1. aqueous conversion of [Co(C4H4O6)(H2O)3] (octahedral, quartet, ligand bound by 1 alcohol OH and 2 carboxyl O, protonated at alcohol O and coordinated alcohol O) to [Co(C4H4O6)(H2O)4] (octahedral, quartet, ligand bound by 2 carboxyl O, protonated at alcohol O ×2), balanced by liquid water; ligand, in any protonation state: L-tartrate: r2SCAN-D4/SMD//B3LYP-D4 with no outer waters (remark: not checked against measurements) ΔG⦵ at 25 °C 3.2 kJ/mol